DFT results

Calculations on SrZnAsH in P3m1 with DFT (LDA) (remark: without LO-TO splitting) yield a highest-frequency Γ mode without LO–TO splitting of 1223 1/cm.

With DFT-HSE06, we obtain for Rb2KAu3Bi2 in R-3m (at 2 GPa) (remark: without LO-TO splitting) a highest-frequency Γ mode without LO–TO splitting of 164 1/cm.

Calculations on RbGaGeBr6 in P312 with PET-OMat-S (machine-learned potential) (remark: without LO-TO splitting) yield a highest-frequency Γ mode without LO–TO splitting of 196 1/cm.

Calculations on AlInGa2S4Se2 in P1 (+2.4% strain along [010], no Poisson relaxation) with DFT-PBEsol (remark: without LO-TO splitting) yield a highest-frequency Γ mode without LO–TO splitting of 421 1/cm.

With DFT-PBEsol, we obtain for Ca2SnGeSe4 in P2/m (remark: without LO-TO splitting) a highest-frequency Γ mode without LO–TO splitting of 220 1/cm.

With SevenNet-l3i5 (machine-learned potential), we obtain for Zn2AlNO2 in Cmc2_1 (remark: without LO-TO splitting) a highest-frequency Γ mode without LO–TO splitting of 765 1/cm.

With DFT-r2SCAN, we obtain for BaTiMnBi2O in Pmmm (remark: doubtful; without LO-TO splitting) a highest-frequency Γ mode without LO–TO splitting of 375 1/cm.

Calculations on SrMn2NAs in Cmcm with DFT-r2SCAN (remark: without LO-TO splitting) yield a highest-frequency Γ mode without LO–TO splitting of 709 1/cm.

Calculations on Heusler ScCo2Sn (under biaxial strain of +1.5% in the (001) plane) with DFT-r2SCAN (remark: without LO-TO splitting) yield a highest-frequency Γ mode without LO–TO splitting of 268 1/cm.

With DFT-PBEsol, we obtain for Na2AsF5 in I4mm (remark: without LO-TO splitting) a highest-frequency Γ mode without LO–TO splitting of 641 1/cm.

Calculations on HfTaNbC2 in Imm2 (-2% biaxial strain in the (001) plane) with MACE-MPA-0 (machine-learned potential) (remark: without LO-TO splitting) yield a highest-frequency Γ mode without LO–TO splitting of 654 1/cm.

With DFT-r2SCAN, we obtain for KNaCdO2 in C2/m (remark: without LO-TO splitting) a highest-frequency Γ mode without LO–TO splitting of 475 1/cm.

With DFT-PBEsol, we obtain for Pb3Nb2O8 in R-3m (remark: without LO-TO splitting) a highest-frequency Γ mode without LO–TO splitting of 857 1/cm.

Calculations on LiNi2Si in Fm-3m with WC (remark: without LO-TO splitting) yield a highest-frequency Γ mode without LO–TO splitting of 536 1/cm.

Calculations on FeIr2Rh in I-4m2 (at 6 GPa) with PET-OMat-S (machine-learned potential) (remark: without LO-TO splitting) yield a highest-frequency Γ mode without LO–TO splitting of 231 1/cm.

Calculations on Be5Pt in F-43m (under +1.12% shear between [001] and [110]) with DFT-r2SCAN (remark: without LO-TO splitting) yield a highest-frequency Γ mode without LO–TO splitting of 896 1/cm.

Calculations on CdLaPt2Al2 in P-3m1 with DFT-HSE06 (remark: without LO-TO splitting) yield a highest-frequency Γ mode without LO–TO splitting of 300 1/cm.

Calculations on Zr3S4Te2 in P-3m1 (under biaxial strain of +1% in the (0001) plane) with rVV10 (remark: without LO-TO splitting) yield a highest-frequency Γ mode without LO–TO splitting of 297 1/cm.

With DFT-PBEsol, we obtain for Mn5Ru in Cmmm (remark: doubtful; without LO-TO splitting) a highest-frequency Γ mode without LO–TO splitting of 272 1/cm.

Calculations on TiNH in F-43m (under +3% shear between [001] and [110]) with DFT-HSE06 (remark: without LO-TO splitting) yield a highest-frequency Γ mode without LO–TO splitting of 1244 1/cm.

With DFT-PBEsol, we obtain for MnNiIrSn in Pmmm (remark: without LO-TO splitting) a highest-frequency Γ mode without LO–TO splitting of 244 1/cm.

With SevenNet-0 (machine-learned potential), we obtain for GaAl5SbAs5 in P3m1 (remark: without LO-TO splitting) a highest-frequency Γ mode without LO–TO splitting of 332 1/cm.

With PET-MAD-S 1.6 (machine-learned potential), we obtain for Zr2BC in Amm2 (remark: without LO-TO splitting) a highest-frequency Γ mode without LO–TO splitting of 601 1/cm.

With DFT-PBEsol, we obtain for CdCo3Al2 in P4/mmm (remark: without LO-TO splitting) a highest-frequency Γ mode without LO–TO splitting of 388 1/cm.